Crystal  Symmetry  Case  Functional  Result
Al1 Ir2 Mg2  No. 139  (001) slab, sites: 2  RPA, on RPBE's structures  RPA adsorption energy of CO -0.19 eV
As1 Be1 Na1 O4  No. 82  -  HSE  calculated energy gap 6.5 eV